Simulation summary

[DFT (r2SCAN)] TiZn8Si7Sb16 (I-4), (121) surface (remark: may be polar): γ_surf = 0.7 J/m²
[DFT (r2SCAN)] orthorhombic NiY2Tb (Pnma) (remark: 4f moments left out): total magnetic moment per atom = 0.2 Bohr magnetons per atom
[DFT (r2SCAN)] DyCu3Mn4O12 (Im-3) (remark: 4f moments left out): maximum local magnetic moment = 2.71 μB, μ_0M = 0.62 T, magnitude of the spin polarisation of the Fermi-level density of states = 100 %, FM stabilisation energy against the most favourable competing order = -85 meV per magnetic atom
[OFR2] Fe2Al3 (I4/mmm) (remark: the magnetic order is undecided): total magnetic moment per atom = 0.0 Bohr magnetons per atom
[r2SCAN+rVV10] Er2MgTe4 (Fd-3m): modulus of rigidity (G) = 15 GPa, elastic modulus = 41 GPa
[DFT (r2SCAN)] cubic PaKO3 (Pm-3m): D_calc = 6.39 g/cm3, signed distance to the hull of all other phases (positive above) = -63 meV atom⁻¹, cohesive energy of the solid = 6.49 eV/atom
[HSE06+D3] orthorhombic BiSbSe3 (Pnma), neutral selenium vacancy (V_Se), Se-rich: formation energy = 1.9 eV
[DFT (r2SCAN)] tetragonal Cu3La4Sb8 (I-42m): bulk modulus = 67 GPa
[DFT (r2SCAN)] orthorhombic PdYSi (Pmmn), (010) facet: γ_surf = 1.6 J/m²
[r2SCAN+rVV10] monoclinic SnIn2Se4 (Cc): modulus of rigidity (G) = 16 GPa, elastic modulus = 39 GPa
[DFT (r2SCAN)] Li6Ni7 (R-3m): bulk modulus = 76 GPa
[r2SCANh] monoclinic NbSn7Zn8Cu16S32 (Cm) (remark: the magnetic order is undecided): total magnetic moment per atom = 0.0 Bohr magnetons per atom
[DFT (r2SCAN)] tetragonal ThPbN (P4/nmm), (101) facet: work function = 3.4 eV
[DFT (r2SCAN)] CsLaZnTe3 (Cmcm): E_f = -1.4 eV/atom
[DFT (r2SCAN)] hardystonite (ZnCa2Si2O7): D_calc = 3.42 g/cm3, signed distance to the hull of all other phases (positive above) = 8 meV atom⁻¹, cohesive energy of the solid = 5.90 eV/atom [experimental value: density = 3.357 g/cm³ (melilite, 298 K, X-ray density)]
[r2SCANh] CdGaPS (R3m): calculated minimum direct band gap = 2.24 eV, calculated band-gap energy (incl. SOC) = 2.22 eV, D_calc = 4.55 g/cm3, signed distance to the hull of all other phases (positive above) = 41 meV atom⁻¹